crystal & symmetry & method & calculated energy gap [eV] \\
\hline
La4Y2Cu3P3O6 & Cmc21 & r2SCAN & 0.60 \\
Ca$_{14}$NaB$_{5}$N$_{15}$ & #75 & r2SCAN & 0.00 \\
Mg$_{2}$Lu$_{2}$O$_{5}$ & #63 & HSE06 & 5.62 \\
VCr$_{22}$MnO$_{72}$ & #6 & HSE06 & 0.95 \\
ScSeCl & #59 & DD-RSH-CAM with spin-orbit coupling & 2.92 \\
Cd$_{16}$AuGe$_{8}$Si$_{8}$P$_{31}$ & #1 & r2SCANh & 1.26 \\
Ba3In2P4 & C2/c & HSEsol & 1.76 \\
monoclinic K$_{2}$PbSnCl$_{6}$ & P2$_{1}$/c, #14 & r2SCAN+rVV10 & 2.46 \\